Computed values

With HSE06, we obtain for a Hf atom (bonded to 6 O at 1.92 to 2.58 Å; 2.2 Å from the defect's centre; 4.7 Å into the amorphous HfO2 from the other interface) at an O vacancy (charge +2; 5.5 Å into the amorphous HfO2 from the interface) in a stack of amorphous HfO2/amorphous SiO2 heterostructure (remark: one small model of the interface) an IAO partial charge on Hf in the ground state of 1.55 e.
Calculations on a Hf atom (bonded to 6 O at 2.02 to 2.46 Å; 2.1 Å from the defect's centre; 2.0 Å into the amorphous HfO2 from the interface) at an O dangling bond (backed by one Hf) (charge -1; 2.0 Å into the amorphous HfO2 from the interface) in a stack of amorphous HfO2 on monolayer WS2 with HSE06 on HSE06+D3(BJ) geometries (remark: one small model of the interface) yield an IAO partial charge on Hf in the ground state of 1.57 e.